Calculated properties

Hf0.5Zr0.5O2, tetragonal, S.G. P42/nmc, cation sites 3.12% Al and 3.12% P, fully relaxed Hf15Zr15AlPO64 supercell, one special quasi-random structure / r2SCAN+rVV10 (remark: not checked against measurements; the tetragonal cell is distorted, and is tetragonal only on average) / minimum pseudocubic lattice parameter: 5.055 Å / intermediate pseudocubic lattice parameter: 5.056 Å / longest pseudocubic lattice constant: 5.191 Å
gaseous BCl2(NC4H8), name: dichloro(pyrrolidino)borane / binary-encounter-Bethe (BEB) theory on Hartree-Fock orbitals with an ωB97M-V threshold (remark: not checked against measurements) / total ionisation cross section σ_ion for 70 eV electrons: 19.0 Å² / total ionisation cross section σ_ion for 100 eV electrons: 18.6 Å² / total ionisation cross section σ_ion for 200 eV electrons: 14.7 Å² / total ionisation cross section σ_ion for 500 eV electrons: 8.61 Å² / total ionisation cross section σ_ion for 1000 eV electrons: 5.21 Å²
clean (111) surface of Cu2O, Cl atom (in Cl3Si; bonded to Si; one of 2 alike) of reacted SiCl4 (split into Cl3Si (on Cu and O) and Cl (on Cu)), areal coverage of 0.81 per square nanometer / HSE06 ΔSCF on r2SCAN+rVV10 geometries (remark: its lab check passed, but had no case like this; another termination may be more stable; the surface is metastable, as it has a lower form; includes a rearrangement of the slab; other products may be lower; less sure, as electrons probably drifted into a level that the hole pulls down) / Cl 2p3/2 binding energy (referenced to the vacuum level of the adsorbate-free surface, calibrated to one measured line): 205.58 eV
β-Ga2O3 in C2/m, N on O's site next to interstitial Ga, charge +1, spin 1/2, on the O site with 3 Ga at a mean 1.87 Å, about Cs symmetry, nucleus: O with 3 Ga at 1.84 to 1.98 Å, 3.08 Å from the atom with the most spin, mean of 2 alike / r2SCAN on HSE06 geometries (remark: this charge is never the stable one) / quadrupolar coupling constant χ of oxygen-17: 5.72 MHz / net unpaired spin inside the atomic Voronoi polyhedron: 0.075 electrons
the reaction Si2H6* → SiH3SiH2* + H* on Si-terminated CoSi2(111) precovered with 2.7 (Cp) per nm², 1.49 nm² cell / harmonic transition-state theory on RPBE//rev-vdW-DF2 (remark: the barrier may be far too high, as the path may not begin at the reactant's lowest pose; the layer rearranges into a higher form than its reference, and a lower one may exist; the search may have missed a lower arrangement of the layer; DFT didn't follow the whole path; the reactant is unbound in this method, so this means little) / lg(k_fwd/s⁻¹) at 200 °C: 5.0 / lg(k_fwd/s⁻¹) at 300 °C: 6.2 / lg(k_fwd/s⁻¹) at 400 °C: 7.0
α-cristobalite SiO2(101) with 4.9 single silanols per nm², band of the Hf-O stretch of OH bonded to Hf (mixed with the bend of OH bonded to Hf; the higher in wavenumber of 2 such; one mode per cell) at the reacting site before the step Hf-O-H* + ZrCl4 → Hf-O-ZrCl3* + HCl (earlier: HfCl4 binds at O-H and loses Cl as HCl, then H2O replaces the grafted group's Cl with OH, releasing HCl (three times)), 1.6 nm² cell / r2SCAN+rVV10 (remark: such values missed their lab check in r2SCAN+rVV10; less sure, as it couples to atoms that were held) / harmonic vibrational wavenumber ν̃: 616 cm-1
an O vacancy near the interface of amorphous HfO2 on amorphous Al2O3, 0.9 Å into the amorphous Al2O3 from interface 1 / HSE06 (remark: one site in one model; a lower structure may be missing; this method missed its lab check) / (+2/0) charge transition level above the a-HfO2 VBM: 3.66 eV
H in-diffusion at θ-CuAl2(001) (Al termination), H coverage 1.4 atoms/nm², from the most stable surface site to the most stable subsurface site up to 2.15 Å deep / BEEF-vdW on rescaled rev-vdW-DF2 geometries (remark: not checked against measurements) / energy barrier for the entire pathway, neglecting zero-point vibrational energy: 0.97 eV
clean Re(0001), ordered monolayer of the thiol C4H10S (R-SH → RS* + ½ H2, R = butyl), 3.81 molecules/nm², 1 per cell / optB88-vdW on rev-vdW-DF2 geometries (remark: this kind of calculation missed its lab check; such changes were mostly too negative; noisy by about 0.05 eV) / Φ_coated − Φ_uncoated: -2.07 eV
c-indium sesquioxide, Zr-F pair (Zr(In)–F(i)), charge +1, spin 1/2, on the In site with 6 O at a mean 2.19 Å, about C1 symmetry, nucleus: O with 2 In at 2.13 to 2.33 Å, 1 Zr at 2.14 Å and 1 F at 2.23 Å, with the most spin / HSE06 (remark: a lower, rearranged state exists) / N_p↑ − N_p↓ in the atom's PAW sphere: 0.687 electrons
cubic Ge (germanium) in Fd-3m, Lomer edge dislocation with an C interstitial, Burgers vector 1/2⟨110⟩, line along ⟨110⟩, glide plane (001), core structure: 5/7 ring, one defect per 16.1 Å of line / dielectric-dependent r2SCAN hybrid on r2SCAN geometries (remark: the same calculation in r2SCAN missed its lab check in Si; may be much too strong, as the cell's other dislocations add to the shear; an electronic state is unsure; the crystal between the cell's cores is strongly sheared) / binding energy to the dislocation, positive if they attract, Fermi level 12% of the way up the gap, charge 0 at the core and +1 in the bulk: 1.48 eV
monoclinic zirconium oxide in P2_1/c, Al-N pair (Al(Zr)–N(O)), charge +1, spin 1/2, on the O site with 3 Zr at a mean 2.09 Å, about C1 symmetry, nucleus: Zr with 7 O at 2.01 to 2.36 Å, 3.28 Å from the atom with the most spin / HSE06 (remark: this charge is never the stable one) / quadrupolar coupling constant of ⁹¹Zr: 34.8 MHz / EFG asymmetry (V_xx − V_yy)/V_zz: 0.53 / net unpaired spin inside the atomic Voronoi polyhedron: 0.009 electrons / l = 0 projected spin population in the atom's PAW sphere: 0.001 electrons / N_p↑ − N_p↓ in the atom's PAW sphere: 0.001 electrons / d-projected spin magnetization within the atom's PAW sphere: 0.005 electrons
ZrSiO4 in I41/amd, N on O's site, charge +3, spin 1, about C1 symmetry, nucleus: O with 1 Si at 1.63 Å and 2 Zr at 2.17 to 2.23 Å, 2.95 Å from the atom with the most spin / PBEsol on HSE06 geometries (remark: this charge is never the stable one; a lower, rearranged state exists) / isotropic ¹⁷O HFCC: -1.88 MHz / uniaxial hyperfine constant b of the oxygen-17 nucleus (A∥ = a + 2b): -1.67 MHz / quadrupolar coupling constant χ of oxygen-17: -2.23 MHz / net unpaired spin inside the atomic Voronoi polyhedron: 0.019 electrons
non-crystalline GeSe, reaction Ge-Ge + HF → Ge-F + H-Ge of one molecule with one Ge-Ge bond, average of 3 typical bonds / rev-vdW-DF2 on r2SCAN+rVV10 geometries (remark: the same calculation in r2SCAN+rVV10 missed its lab check on reaction energies; a learned potential made the glass; many such bonds gave no path) / energy change on reaction, starting from the free gas and the gas-free glass (negative when favoured): 0.31 eV
clean (010)-oriented NiSi surface (Pnma convention, b shorter than a and c), W atom (in Cl4W; bonded to 4 Cl, and to Si and Ni of the surface) of reacted WCl5 (split into Cl4W (on Ni and Si) and Cl (on Si)), areal coverage of 0.89 per square nanometer / r2SCAN ΔSCF on r2SCAN+rVV10 geometries (remark: its lab check passed, but had no case like this; the thin slab distorts; the surface is metastable, as it has a lower form; its calibration, in a metal, may not carry over; other products may be lower; about the mean of a spin-split line; less sure for a transition metal in a compound) / binding energy of the W 4f7/2 photoemission line (zero at the Fermi level, calibrated using one measured line): 31.98 eV
boundary diffusion of Mo in hcp Ru along the (10-12)[1-210] symmetric tilt boundary / PBEsol (remark: the same calculation in r2SCAN missed its lab check) / energy difference between substitutional Mo and the most stable state of Mo there: 0.00 eV / energy difference between the substitutional Mo–vacancy pair on Ru sites and the most stable state of Mo there: 1.76 eV
CO on Si(111) terminated by one F atom per surface Si atom, not dissociated, surface concentration 0.87E14 cm-2 / r2SCAN+rVV10 (remark: an idealized termination) / minimum non-bonding separation of adsorbate C from surface F: 3.13 Å / largest C-O bond length change, adsorbed minus free molecule: 0.000 Å
a-In-Zn-O (cation ratio In:Zn = 1:1), O atom (bonded to 2 In and 1 Zn; 1.58 Å from the defect) at interstitial H (charge -1; as a hydroxyl; nearest metals In at 2.5 Å, In at 2.5 Å, In at 2.7 Å, Zn at 2.8 Å and In at 2.9 Å) / LAK on r2SCAN geometries (remark: such values missed their lab check; a learned potential made the glass; it may ionize in a larger cell; metals trap two of the electrons, and in HSE06 such forms are almost never as stable as charge +1) / C_Q (e²qQ/h) of ¹⁷O: 2.92 MHz
clean Co(0001), reaction NMe2* → MeN=CH2* + H* (ligand's decomposition on a metal; following HNMe2 → NMe2* + H), surface supercell of 0.84 nm² / rev-vdW-DF2//r2SCAN+rVV10 / E_act: 0.74 eV / ΔE‡_rev: 0.70 eV
single interstitial Mo atom in a-Na2Si2O5, q = 0 e, averaged over the simulation cells / r2SCAN+rVV10 on r2SCAN geometries (remark: not checked against measurements; a learned potential made the glass; a lower path may be missing; a saddle is unconfirmed; an electronic state is unsure) / diffusion barrier for 10 Å of travel starting at the global-minimum site: 3.83 eV
amorphous mixed oxide of indium, gallium and zinc in the atomic proportions 1:4:1, Ga atom (bonded to 5 O; 3.58 Å from the defect) at an O vacancy holding one H (charge -1; as H on metal; the missing O was bonded to 1 In, 2 Ga and 1 Zn; nearest metals Zn at 2.1 Å, In at 2.2 Å, Ga at 2.2 Å, Ga at 2.8 Å and Zn at 3.1 Å) / HSE06 on r2SCAN geometries (remark: such values missed their lab check; a learned potential made the glass; it may ionize in a larger cell; metals trap two of the electrons, and in HSE06 such forms are almost never as stable as charge +1) / ⁷¹Ga C_Q: -11.7 MHz
the reaction WCl6* + BH2* → WCl5* + BH2Cl* on W(110) / harmonic transition-state theory on r2SCAN+rVV10//rev-vdW-DF2 (remark: the same calculation in rev-vdW-DF2 missed its lab check on barriers; only an estimate, as no saddle converged; further bonds break past the saddle) / log10(k_f/s⁻¹) at 200 °C, per site at unit coverages: 12.3 / log10(k_f/s⁻¹) at 300 °C, per site at unit coverages: 12.3 / log10(k_f/s⁻¹) at 400 °C, per site at unit coverages: 12.4 / log10 k_b (s⁻¹ per site, unit coverages) at 300 °C: -13.4
antiferrodistortive strontium titanium oxide, Os replacing Ti, total spin moment of 1 μB in the +3 charge state and 2 μB in the +2 charge state / HISS (remark: depends on the cell's size; may include a distortion of the host itself; this method missed its lab check) / (3+/2+) defect level above the top of the valence band: 1.16 eV / (3+/2+) defect level below the bottom of the conduction band: 2.89 eV
layered hexagonal (held flat) AlN with Li on 8.33% of the cation sites and Si on 16.7% of the cation sites, stress-free, one quasi-random Al36Si8Li4N48 cell / r2SCAN+rVV10 / volume per cation: 18.99 Å³ / c/a ratio: 1.248